First-principles data

compound  space group  method  bulk modulus [GPa]
orthorhombic Th2ReOs3  Amm2, no. 38  DFT (r2SCAN)  211